DFT results

CH3NC(CH3)(O)NCH3/Ru(10-11) by r2SCAN+rVV10//rev-vdW-DF2 (remark: the same calculation in rev-vdW-DF2 missed its lab check) → E_f (vs. CH4(g), NH3(g), H2O(g), H2(g)) 2.79 eV
low-density a-InGaZnO4 (5.24 g/cm³) with interstitial O, at a site where it rests at charge 0 as a peroxide ion, with O bonded to Ga at 1.93 Å, In at 2.28 Å, and O bonded to Zn at 1.96 Å, In at 2.22 Å, Fermi level at the conduction band minimum, against ½O2 by DD-PBE0 (remark: a learned potential made the glass; not checked against measurements, and a related check on crystals missed; a single hole may be bound too weakly; one site in one model; a lower form of another sort isn't counted) → formation energy at charge -1 0.04 eV
SiBr(CH3)2/W(110) by optB88-vdW//rev-vdW-DF2 (remark: the same calculation in rev-vdW-DF2 missed its lab check; some starts fell apart, so it may be short-lived) → E_f (vs. CH4(g), SiH4(g), HBr(g), H2(g)) 0.00 eV
F on O's site in amorphous In-Ga-Zn oxide (In:Ga:Zn = 2:1:3), at an O site originally bonded to Zn at 1.89 Å, In at 2.05 Å, In at 2.12 Å, Fermi level at the conduction band minimum, against ½F2 and ½O2 by hybrid DFT (HSE06) (remark: a learned potential made the glass; not checked against measurements; one site in one model) → formation energy at charge +1 -1.68 eV
interstitial O in amorphous In-Ga oxide (In:Ga = 3:1), at a site where it rests at charge 0 as a peroxide ion, with O bonded to In at 2.13 Å, In at 2.32 Å, In at 2.38 Å, and O bonded to In at 2.14 Å, In at 2.15 Å, Fermi level at the conduction band minimum, against ½O2 by HSE06 (relaxed in HSE06) (remark: a learned potential made the glass; not checked against measurements, and a related check on crystals missed; one site in one model; includes a lasting rearrangement of the glass) → formation energy at charge -1 0.55 eV, formation energy at charge -2 -0.57 eV
fluorine substituting for oxygen in amorphous In2O3, O site with original O–In bond lengths of 2.05, 2.11, 2.20 and 2.23 Å, E_F at the CBM, referenced to ½F2 and ½O2 by hybrid DFT (HSE06) (remark: a learned potential made the glass; not checked against measurements; one site in one model) → formation energy at charge +1 -1.47 eV
F interstitial in 3:2:1 (In:Ga:Zn) amorphous In-Ga-Zn oxide, site of a twofold-coordinated fluoride anion at charge -1, F–In distances of 2.15 and 2.27 Å, Fermi energy at the conduction band edge, with respect to ½F2 by DFT (r2SCAN) (remark: a learned potential made the glass; not checked against measurements; one site in one model) → formation energy at charge -1 -3.11 eV
CHNH2/Co(0001) by rev-vdW-DF2 (remark: this method missed its lab check) → energy of formation from CH4(g), NH3(g) and H2(g) 1.08 eV